According to GGA-PBE, K2AuTlI6 (P4/mmm) has a density of states within about 0.2 eV of the Fermi level of 0.332 states/eV per atom.

At the PET-OMat-S+D3(BJ) (machine-learned potential) level, ordered In0.5Ga0.5S (P-3m1) shows a formation energy of -0.6 eV/atom.

According to r²SCAN, ZnTe2O5 (Pbcn) has an electron effective mass of 1.06 m_e.

At the rev-vdW-DF2 level, Ba2CuB6O12 (R-3) shows a largest spin moment on one atom of 0.665 μB.